Calculated properties

At the DFT (r2SCAN) level, Zr4CuAl(110) surface (#97) shows a surface formation energy of 1.94 J/m^2.
According to r2SCAN+rVV10, RaY2O2(102) surface (#139) has a surface formation energy of 0.75 J/m^2.
According to DFT (r2SCAN), the (10-10) surface of hexagonal diamond Si (P63/mmc) has a surface formation energy of 1.36 J/m^2. Measurements on Si (Fd-3m) find a surface energy of 1.23 J/m² ({111} implied).
At the DFT (r2SCAN) level, the (111) surface of Ba2Al3Si (Pmm2) shows a surface formation energy of 0.71 J/m^2.
At the DFT (r2SCAN) level, the (101) surface of Sc2UO6 (P42/mnm) shows a surface formation energy of 1.19 J/m^2.
At the DFT (r2SCAN) level, TaRu3(111) surface (#221) shows a surface formation energy of 2.50 J/m^2.
At the DFT (r2SCAN) level, NdCrB4(041) surface (#55) shows a surface formation energy of 2.34 J/m^2.
According to r2SCAN+rVV10, the (10-1) surface of Sr2ScSbO6 (P21/c) has a surface formation energy of 1.71 J/m^2.